B2 CdO, at 6 GPa / r²SCAN-L / density of states within about 0.2 eV of the Fermi level: 0.300 states/eV per atom / mean Fermi velocity: 1.445 10⁵ m/s
W3Mo2Ru3 (Pm, no. 6), at 15 GPa / DFT-r2SCAN / density of states within about 0.2 eV of the Fermi level: 0.905 states/eV per atom
Ti3VN4 (Cmmm, no. 65), -0.75% biaxial strain in the (001) plane / DFT-r2SCAN / density of states within about 0.2 eV of the Fermi level: 0.467 states/eV per atom / energy relative to the unstrained cell: 2.212 meV/atom / mean in-plane stress, positive in tension: -4.867 GPa
Mn3FeNi4 (I4/mmm, no. 139) / DFT-PBEsol (remark: doubtful) / density of states within about 0.2 eV of the Fermi level: 0.979 states/eV per atom / spin polarisation near the Fermi level: -39.86 %
Ag3Cu4 (I4/mmm, no. 139), -3% biaxial strain in the (001) plane / MVS / density of states within about 0.2 eV of the Fermi level: 0.280 states/eV per atom
VCd3 (Pm-3m, no. 221) / DFT-PBEsol (remark: not the ground state; doubtful: the cells may be in different spin or electronic states, so their differences needn't come from the stated change) / density of states within about 0.2 eV of the Fermi level: 1.123 states/eV per atom / mean Fermi velocity: 2.482 10⁵ m/s / spin polarisation near the Fermi level: 14.54 % / largest spin moment on one atom: 1.767 μB
Ti4AlC2O (P-6m2, no. 187) / AM05 / density of states within about 0.2 eV of the Fermi level: 0.368 states/eV per atom
Re2Se3Te (P3m1) / rev-vdW-DF2 / density of states within about 0.2 eV of the Fermi level: 0.930 states/eV per atom